GGA-PBEsol gives Hf3Ti2W (Cmmm) (remark: doubtful: the cell and its end members may not have kept one structure) a Ti₅W–Hf₅W mixing energy (Cmmm endmembers as reference) of 39.78 meV/atom.